formula & space group & system & experimental value & theory & remark & result \\
\hline
zinc blende SiGe & - & - & - & DFT (PBE) & - & shear modulus (Hill average) 55.32 GPa; Young's modulus (Hill average) 133.1 GPa; energy relative to the R-3m structure 8.40 meV/atom \\
BiSH & P4/nmm, No. 129 & - & - & HSE06 hybrid DFT & - & computed smallest direct gap 2.062 eV \\
6H-GeC & P63mc, No. 186 & P63mc before relaxation & - & PET-MAD-S 1.6 (machine-learned potential) & doubtful: it includes the strain energy of another functional's geometry & formation energy 0.34 eV per atom \\
VTaNb2N4 & P-6m2, No. 187 & ordered P-6m2 structure with 9% unlike-atom pairs & - & WC & doubtful: it includes the strain energy of another functional's geometry & formation energy -1.31 eV per atom \\
Ge3Si3N8 & Pm, No. 6 & -0.5% axial strain in the [001] direction & - & PBEsol+D3(BJ) & - & electron effective mass 0.37 electron masses \\
ZrTaNb2N4 & R-3m & at 8 GPa & - & DFT (PBEsol) & - & lattice constant a 3.101 Å; lattice constant c 30.36 Å; density 10.13 g/cm³; mean distance to the nearest neighbour 2.175 Å; shortest distance from N to its first shell of neighbours 2.153 Å; longest distance from N to its first shell of neighbours 2.228 Å \\
C3Si5 & R3m, No. 160 & - & - & DFT (PBE) & - & formation energy 0.21 eV per atom \\
CdHgS2 & R3m, No. 160 & -0.5% axial strain in the [11-20] direction & - & PET-MAD-S 1.6 (machine-learned potential) & - & lowest optical phonon at the zone centre (negative if imaginary) 25.59 cm⁻¹ \\
KYTi2O6 & P4/mmm, No. 123 & - & - & DFT-LDA & doubtful & electron effective mass 0.55 electron masses \\
4H-SiC & - & +0.8% axial strain in the [1-100] direction & - & DFT (PBEsol) & - & energy relative to the unstrained cell 0.960 meV/atom; uniaxial stress, positive in tension 3.699 GPa \\
ZnTe & - & -1% (001) biaxial strain & unstrained ZnTe (sphalerite, F-43m): band gap 2.25 eV (at Γ) & DFT (PBE) & - & computed band gap 1.12 eV \\
FeNi5 & P-3m1, No. 164 & pressure: 2 GPa & - & WC & - & magnetic moment 0.96 μB per atom \\
TiHfSi & P63/mmc, No. 194 & +1.2% (0001) biaxial strain & - & DFT-LDA & doubtful & density of states within about 0.2 eV of the Fermi level 0.382 states/eV per atom \\
ZrAl & P4/mmm, No. 123 & +1.6% strain along [001], no Poisson relaxation & - & MACE-MPA-0 (machine-learned potential) & - & energy relative to the unstrained cell 2.862 meV/atom; uniaxial stress, positive in tension 2.924 GPa \\
In3P2As & Cm, No. 8 & ordered Cm structure with 50% unlike-atom pairs & - & PBEsol+D3 & - & computed smallest direct gap 0.381 eV \\
Ti2AgCu3 & P3m1, No. 156 & - & - & SevenNet-0 (machine-learned potential) & - & volume 14.8 Å³ per atom \\